rev-vdW-DF2//r2SCAN+rVV10 run on Cl-covered Si(110), neutral P atom on Si's site, in-plane supercell area 1.25 nm² (remark: r2SCAN+rVV10 missed its lab check; includes the strain of a crowded layer) finished: segregation energy from the sixth atomic layer to the top atomic layer (negative if favourable) = 0.27 eV, segregation energy from the sixth atomic layer to the second atomic layer (negative if favourable) = -0.10 eV, segregation energy from the sixth atomic layer to the third atomic layer (negative if favourable) = -0.01 eV, segregation energy from the sixth atomic layer to the fourth atomic layer (negative if favourable) = -0.04 eV, segregation energy from the sixth atomic layer to the top atomic layer, with that site's Cl gone to the gas as ½ Cl2 (negative if favourable) = 0.14 eV
HSE06-D3(BJ)//r2SCAN+rVV10 run on clean (10-10) surface of AlN, neutral Sc atom on Al's site, in-plane supercell area 1.23 nm² (remark: r2SCAN+rVV10 missed its lab check) finished: segregation energy from the sixth atomic layer to the top atomic layer (negative if favourable) = -1.03 eV, segregation energy from the sixth atomic layer to the second atomic layer (negative if favourable) = -0.11 eV, segregation energy from the sixth atomic layer to the third atomic layer (negative if favourable) = -0.13 eV, segregation energy from the sixth atomic layer to the fourth atomic layer (negative if favourable) = -0.01 eV
RPBE//r2SCAN+rVV10 run on clean (110) surface of GaAs, neutral P atom on As's site, in-plane supercell area 1.35 nm² (remark: r2SCAN+rVV10 missed its lab check) finished: segregation energy from the sixth atomic layer to the top atomic layer (negative if favourable) = 0.23 eV, segregation energy from the sixth atomic layer to the second atomic layer (negative if favourable) = 0.01 eV, segregation energy from the sixth atomic layer to the third atomic layer (negative if favourable) = 0.04 eV, segregation energy from the sixth atomic layer to the fourth atomic layer (negative if favourable) = 0.00 eV
HSE06-D3(BJ)//r2SCAN+rVV10 run on Cl-covered Si(110), neutral In atom on Si's site, in-plane supercell area 1.25 nm² (remark: r2SCAN+rVV10 missed its lab check; includes the strain of a crowded layer; its electronic state is in doubt) finished: segregation energy from the sixth atomic layer to the top atomic layer (negative if favourable) = -0.22 eV, segregation energy from the sixth atomic layer to the second atomic layer (negative if favourable) = -0.01 eV, segregation energy from the sixth atomic layer to the third atomic layer (negative if favourable) = -0.06 eV, segregation energy from the sixth atomic layer to the fourth atomic layer (negative if favourable) = -0.05 eV, segregation energy from the sixth atomic layer to the top atomic layer, with that site's Cl gone to the gas as ½ Cl2 (negative if favourable) = 0.74 eV
HSE06-D3(BJ)//r2SCAN+rVV10 run on clean (10-10) surface of GaN, neutral Ca atom on Ga's site, in-plane supercell area 1.32 nm² (remark: r2SCAN+rVV10 missed its lab check; includes a rearrangement of the surface) finished: segregation energy from the sixth atomic layer to the top atomic layer (negative if favourable) = -3.15 eV
rev-vdW-DF2//r2SCAN+rVV10 run on clean (110) surface of GaAs, neutral C atom on As's site, in-plane supercell area 1.35 nm² (remark: r2SCAN+rVV10 missed its lab check) finished: segregation energy from the sixth atomic layer to the top atomic layer (negative if favourable) = 0.53 eV, segregation energy from the sixth atomic layer to the second atomic layer (negative if favourable) = -0.07 eV, segregation energy from the sixth atomic layer to the third atomic layer (negative if favourable) = 0.13 eV, segregation energy from the sixth atomic layer to the fourth atomic layer (negative if favourable) = -0.03 eV
ωB97M-V//r2SCAN+rVV10 run on H-covered Ge(110), neutral C atom on Ge's site, in-plane supercell area 1.36 nm² (remark: r2SCAN+rVV10 missed its lab check) finished: segregation energy from the sixth atomic layer to the top atomic layer (negative if favourable) = -1.63 eV, segregation energy from the sixth atomic layer to the second atomic layer (negative if favourable) = -0.46 eV, segregation energy from the sixth atomic layer to the third atomic layer (negative if favourable) = -0.11 eV, segregation energy from the sixth atomic layer to the fourth atomic layer (negative if favourable) = -0.04 eV